Computed values

Calculations on Na2SrGeSe4 (I-42m, No. 121) with r2SCAN+rVV10 yield an average volume per atom of 27.0 A^3/atom.

With r2SCAN+U, we obtain for ReO3-type molybdic oxide (Pm-3m, No. 221) a B0 of 232 GPa.